First-principles data

Within PET-OMat-S (machine-learned potential), PbAlAg2La (space group I4mm) (1/1 superlattice) is found to have a formation energy of -0.32 eV/atom.